crystal	symmetry	system	theory	volume [Å³/atom]
V₀.₂₅Rh₀.₇₅O₂	Pmma	random solid solution	r²SCAN+U	10.2